Task: estimate the transition-state theory on ωB97M-V//r²SCAN+rVV10 result for the reaction O-[C3H9Si]* + Si(NCO)4 → O-Si(NCO)3* + [C3H9Si]NCO at a full inhibitor layer of (dimethylamino)trimethylsilane (bound by SiMe3(NMe2) + H* → SiC3H9* + C2H7N; 2.8 per nm²), less one molecule per cell, on amorphous SiO2 with 4.1 OH per nm² (1.45 nm² cell, gas at 10 Pa) (remark: not checked against measurements; one patch of a glass that a learned potential made; the slab has a lower form; with estimated vibrations).
Answer: log10 k_fwd (k_fwd in s⁻¹, adsorbed reactant) at 250 °C -11.1

Task: estimate the transition-state theory on rev-vdW-DF2//r²SCAN+rVV10 result for the reaction HfCp2Me2 → HfC11H13* + CH3* (HfCp2Me2 = bis(cyclopentadienyl)dimethylhafnium) at a full inhibitor layer of acetic acid (bound by AcOH → C2H3O2* + ½ H2; 6.7 per nm²), less one molecule per cell, on bare Cu(111) slab (cell footprint 1.48 nm², gas pressure set to 10 Pa) (remark: not checked against measurements; an unconfirmed saddle; the inhibitors move aside, over an unknown barrier; with estimated vibrations).
Answer: log10 k_fwd (k_fwd in s⁻¹, adsorbed reactant) at 250 °C -6.4